DFT results

* AgGeAsO5 (C2/c), neutral Va_{Ag} defect, 32-site supercell: LDA calculated widest gap near the Fermi level 0.974 eV, calculated gap between filled and empty levels 0.000 eV